Simulation summary

With DFT-LDA, we obtain for NbPbF6 (space group Fm-3m) a volume per atom of 20.6 Å3/atom.
Calculations on RuMo2Te4 (space group P-1) with HSE06 hybrid DFT yield a formation energy per atom of -0.42 eV/atom.
Calculations on C6H4Br2O2Se (space group Pc) with r2SCAN+rVV10 (remark: doubtful: it includes the strain energy of another functional's geometry) yield a formation energy per atom of -0.14 eV/atom.
Calculations on ZnAuCdPd2 (space group Cmcm) with r2SCAN meta-GGA yield a DOS near E_F (about ±0.2 eV) of 0.268 states/eV per atom.